First-principles data

According to r²SCAN+rVV10, the reaction O-Cu(dmap)* + H2 → O-CuH* + Hdmap (co-reactant's ligand exchange; following O-H* + Cu(dmap)2 → O-Cu(dmap)* + Hdmap; the grafted Cu is bonded to one O and one OH of the surface; dmap = 1-dimethylamino-2-propoxo) on α-cristobalite SiO₂(101) with 4.9 single Si-OH groups per nm² (1.63 nm² surface cell) (remark: the reference surface relaxed to a lower form) has a net Bader charge of the reacting Cu atom at the saddle point of 1.03 e, a net Bader charge of the reacting O atom at the saddle point of -1.09 e and a net Bader charge of the reacting N atom at the saddle point of -1.05 e.